DFT results

Calculations on a neutral S atom on As's site in clean GaAs(111)A-2×2 (1.66 nm² cell) with RPBE//r²SCAN+rVV10 (remark: r2SCAN+rVV10 missed its lab check; may include the trapping of the dopant's carrier) yield a ΔE_seg(6→2, 3-fold site), negative = favourable of -0.45 eV and an energy of the atom in the fourth layer relative to the sixth layer of -0.08 eV.